First-principles data

[MGGAC] B2 PdMn: density of states within about 0.4 eV of the Fermi level = 0.469 states/eV per atom, largest spin moment on one atom = 4.252 μB; vs experiment: PdMn (CuAuI type, P4/mmm): ordered moment 4.4 μB (for Mn, 298 K, neutron diffraction)